DFT results

| Formula | Space group | Case | Method | Result |
|---|---|---|---|---|
| TeS | P63mc | - | r²SCAN | density of states within about 0.2 eV of the Fermi level 0.342 states/eV per atom; mean Fermi velocity 2.679 10⁵ m/s; energy relative to the P1 structure 441.0 meV/atom |
| Sr2RuGa | #160 | -0.75% biaxial strain parallel to (0001) | MS-PBEl | density of states within about 0.2 eV of the Fermi level 0.787 states/eV per atom; mean Fermi velocity 3.858 10⁵ m/s; energy relative to the unstrained cell 1.249 meV/atom; mean in-plane stress, positive in tension -0.794 GPa |